Calculated properties

Compound	Symmetry	Method	Result
WCrMnGa	F-43m	DFT-r2SCAN	magnetic moment at the W site -0.55 μB; magnetic moment at the Cr site 1.50 μB; magnetic moment at the Mn site 1.19 μB; magnetic moment at the Ga site -0.03 μB
TaMn4Ni15	P4/mmm	DFT-r2SCAN	magnetic moment at the Ta site -0.06 μB